PET-MAD-S 1.6 (machine-learned potential) gives cubic K₆NI₃ in Fm-3m an average volume per atom of 43.3 Å3/atom.
PET-OMat-S (machine-learned potential) gives orthorhombic NbZr₂HfO₈ in Pmm2 a G_Hill of 43.15 GPa and an isotropic Young's modulus in the Voigt–Reuss–Hill (VRH) scheme of 119.2 GPa.